Simulation summary

Pb8Se3S3 [C2/m]
functional: HISS
remark: doubtful: it includes the strain energy of another functional's geometry
energy of mixing from Pb4S3 and Pb4Se3 in the R-3m structure: 4.067 meV/atom